Simulation summary

According to PBEsol, Ti2Ga6C [Fm-3m] has a formation energy of 0.22 eV/atom.
At the PBE level, Pd2Co2GeSi [P-6m2] (remark: not the ground state; doubtful) shows a formation energy of -0.17 eV/atom.
At the LDA level, WMoN2 [P3m1] (remark: doubtful: it includes the strain energy of another functional's geometry) shows a formation energy of -0.98 eV/atom.
According to PET-OMat-S (machine-learned potential), Pb3Mg2S3Se2 [R3m] has a formation energy of -0.82 eV/atom.
At the PW91 level, Hf2Nb3N5 [R-3m] (remark: doubtful: it includes the strain energy of another functional's geometry) shows a formation energy of -1.51 eV/atom.
At the SCAN level, W4S5Se3 [Pm] (Pm configuration, 35% heteroatomic pairs) (remark: doubtful: it includes the strain energy of another functional's geometry) shows a formation energy of -0.71 eV/atom.
At the LAK level, Pt2Pd2GeSi3 [Pm] (remark: doubtful: it includes the strain energy of another functional's geometry) shows a formation energy of -0.42 eV/atom.
According to r2SCAN, Hf2TiSnO8 [P2] (remark: doubtful: it includes the strain energy of another functional's geometry) has a formation energy of -3.25 eV/atom.
According to PBEsol, Ge3Sn2C3 [P3m1] has a formation energy of 0.74 eV/atom.
According to PBE, PtCo3Ge2Si2 [Amm2] has a formation energy of -0.26 eV/atom.
At the PBE level, WMo [Ama2] shows a formation energy of 0.08 eV/atom.
At the PET-MAD-S 1.6+D3(BJ) (machine-learned potential) level, GeSSe [P3m1] shows a formation energy of -0.26 eV/atom.
At the PBE level, CoPtSi4 [R-3m] shows a formation energy of -0.45 eV/atom.
According to PBE, Hf2RuNi [Immm] has a formation energy of -0.57 eV/atom.
At the PBEsol level, cubic pyrochlore Pb2Ta2O7 (remark: doubtful: it includes the strain energy of another functional's geometry) shows a formation energy of -2.39 eV/atom.
According to rev-vdW-DF2, MoSnS4 [P-3m1] has a formation energy of -0.54 eV/atom.
At the PBEsol level, Tl2Ga2S3Se [Pm] (remark: doubtful: it includes the strain energy of another functional's geometry) shows a formation energy of -0.33 eV/atom.
According to PET-OMAD-S (machine-learned potential), KBi2 [Fd-3m] has a formation energy of -0.33 eV/atom.
At the rSCAN level, VW2CN2 [P3m1] (remark: doubtful: it includes the strain energy of another functional's geometry) shows a formation energy of -0.59 eV/atom.
According to LDA, Ta2WMoSe8 [P3m1] (remark: doubtful: it includes the strain energy of another functional's geometry) has a formation energy of -0.73 eV/atom.
At the r2SCAN level, CrSBr [Pmmn] (remark: doubtful: it includes the strain energy of another functional's geometry) shows a formation energy of -1.12 eV/atom.
According to MACE-MPA-0 (machine-learned potential), Co3Pd [P-6m2] has a formation energy of 0.08 eV/atom.
At the r2SCAN level, Sn2GeSi5 [Cmm2] (remark: doubtful: it includes the strain energy of another functional's geometry) shows a formation energy of 0.12 eV/atom.
At the PBEsol level, Ga2AlP3 [C222] (remark: doubtful: it includes the strain energy of another functional's geometry) shows a formation energy of -0.45 eV/atom.
At the LDA level, Ge2In2Te5 [P-3m1] (remark: doubtful: it includes the strain energy of another functional's geometry) shows a formation energy of -0.12 eV/atom.
At the PBE level, HfRu5 [F-43m] shows a formation energy of 0.12 eV/atom.
At the PET-OMAD-S (machine-learned potential) level, ZrTaSi2 [Pmmm] shows a formation energy of -0.43 eV/atom.
According to vdW-DF2, BaTe3 [P-42_1m] has a formation energy of -0.97 eV/atom.
At the r²SCAN+D3(BJ) level, SiWO5 [I4mm] shows a formation energy of -2.34 eV/atom.
At the revPBE level, MnWSi2 [Amm2] (remark: doubtful: it includes the strain energy of another functional's geometry) shows a formation energy of -0.04 eV/atom.
According to r2SCAN, Hf2TiNbO8 [P1] (remark: doubtful: it includes the strain energy of another functional's geometry) has a formation energy of -3.49 eV/atom.
According to LDA, CaSrTi2O6 [Fm-3m] has a formation energy of -3.56 eV/atom.